DFT-PBEsol gives Sn13C (I-4m2) a V/N of 31.7 Å³ per atom.